Calculated properties

TaVMoO8, sheet / GGA-PBE / formation energy -2.24 eV atom⁻¹
YScN2 [P4/nmm] / PET-MAD-S 1.6+D3(BJ) (machine-learned potential) / formation energy -2.13 eV atom⁻¹
InAlP2 [Pmc2_1] / GGA-PBEsol / formation energy -0.38 eV atom⁻¹
Al4AsP3O16 [I-4] / GGA-PBEsol / formation energy -2.45 eV atom⁻¹
Ba2Sr2Mg2P3Cl3 [Cm] / WC (remark: doubtful: it includes the strain energy of another functional's geometry) / formation energy -1.38 eV atom⁻¹
SrPb2Al3Ge3H3 [R3] / PET-MAD-S 1.6 (machine-learned potential) / formation energy -0.09 eV atom⁻¹
GeP [C2/m] / PBEsol+D3(BJ) (remark: doubtful: it includes the strain energy of another functional's geometry) / formation energy -0.01 eV atom⁻¹ [measured: formation enthalpy -0.109 eV/atom (298.15 K)]
SiGe [Pnma] / MACE-MPA-0 (machine-learned potential) / formation energy 0.01 eV atom⁻¹
ScAlO3 [C2/m] / AM05 / formation energy -3.27 eV atom⁻¹
MgPbO2 [P4mm] / rev-vdW-DF2 / formation energy -1.85 eV atom⁻¹
LaYTa2O8 [P1] / r2SCAN meta-GGA (remark: doubtful: it includes the strain energy of another functional's geometry) / formation energy -3.47 eV atom⁻¹
Rh3Si2 [P-3m1] / GGA-PBEsol / formation energy -0.82 eV atom⁻¹